Calculated properties

Si2CGe (Cm, no. 8), (010) surface plane, 5.2 Å film by DFT (LDA) -> electron work function 5.14 eV